First-principles data

BiBr<sub>2</sub>I [C2/m, no. 12] by HSE06+D3 → average distance from the Bi site to its 6 nearest neighbors 2.942 Å
Bi<sub>6</sub>Sn<sub>3</sub>Te<sub>11</sub>Se [Cm, no. 8] by r²SCAN+rVV10 → average distance from the Bi site to its 6 nearest neighbors 3.155 Å
InBi3STe5 [Cm] by r²SCAN+rVV10 → average distance from the Bi site to its 6 nearest neighbors 3.093 Å
TaNb<sub>3</sub>As<sub>2</sub>Bi<sub>2</sub> [Cm, no. 8] by r2SCAN → average distance from the Bi site to its 6 nearest neighbors 2.895 Å